Q: What does r2SCAN give for Al self-diffusion along the Σ5 (001) twist grain boundary in fcc Al (remark: this method missed its lab check)?
A: The energy barrier for aluminum-vacancy migration parallel to [310] is 0.20 eV, the energy barrier for aluminum-vacancy migration parallel to [-130] is 0.23 eV, the migration energy of the Al self-interstitial atom (SIA) in the [310] direction is 0.25 eV and the migration energy of the Al self-interstitial atom (SIA) in the [-130] direction is 0.25 eV.